LDA+U predicts that La₂NiPtO₆ (space group No. 12) (120-degree spiral spin configuration) has a magnetic moment of 0.00 μB/atom.
r2SCAN+D3(BJ) predicts that C8H10 (space group Pbca) (-4.5% biaxial strain in the (100) plane) has a computed band gap of 5.91 eV.
PET-OMat-S (machine-learned potential) predicts that Cu₂SiSe₃ (space group No. 8) (ordered, space group Imm2) has a total energy with respect to the Cc-ordered phase of 2.157 meV atom⁻¹.
HSE06 gives Pb₂AlNbO₆ (space group No. 225) (under uniaxial strain of +2.4% in the [110] direction) a cell volume per atom of 12.1 Å³ per atom.
LDA gives Mn₂RuAuSb₂ (space group No. 115) (under uniaxial strain of +1% in the [110] direction) a cell volume per atom of 19.0 Å³ per atom.
r2SCANh gives Al₄CO₄ (aluminium tetraoxycarbide) (space group No. 36) (under uniaxial strain of +0.5% in the [100] direction) a strong-absorption edge at α = 10 × 10⁴ cm⁻¹ of 5.939 eV, a reflectance R at λ = 589 nm of 7.659 %, an index of refraction n for 589 nm light of 1.765, an Im(ñ) at 589 nm of 0.000, an index of refraction n for 193 nm light of 2.173 and an Im(ñ) at 193 nm of 0.185. As measured, unstrained Al4CO4 (orthorhombic) has a refractive index of 1.985 (at 589 nm, least principal value).
mBEEF predicts that Np₂Te₅ (space group No. 137) (remark: doubtful: the k-mesh, or the interpolation on it, may be too coarse) has a largest atomic spin magnetic moment of 3.666 Bohr magnetons.
HSE06 gives Mn₂MoN (space group No. 160) (+1% biaxial strain parallel to (112̄0)) a computed band gap of 0.00 eV.